Simulation summary

At the DFT (r2SCAN) level, tetragonal U2Tc3Si5 (P4/mnc, tetragonal) shows a shear modulus of 76.0 GPa, a Young's modulus of 197 GPa, a Poisson ratio of 0.30, a density of 9.18 g/cm³, a hydrostatic bulk modulus of 162 GPa and a universal anisotropy index of 0.48. At the r2SCAN+rVV10 level, SrAgSb (P63/mmc) shows a shear modulus of 32.2 GPa, a Young's modulus of 79.5 GPa, a Poisson ratio of 0.23, a density of 6.27 g/cm³, a hydrostatic bulk modulus of 45.4 GPa and a universal anisotropy index of 0.50. According to r2SCAN+rVV10, vacancy-ordered double perovskite Cs2PtBr6 (Fm-3m, cubic) has a shear modulus of 8.9 GPa, a Young's modulus of 22.5 GPa, a Poisson ratio of 0.26, a density of 5.26 g/cm³, a hydrostatic bulk modulus of 15.6 GPa and a universal anisotropy index of 0.50. According to DFT (r2SCAN), Y4RhIn3 (P4/mmm) has a shear modulus of 29.2 GPa, a Young's modulus of 76.9 GPa, a Poisson ratio of 0.32, a density of 6.71 g/cm³, a hydrostatic bulk modulus of 69.9 GPa and a universal anisotropy index of 1.1.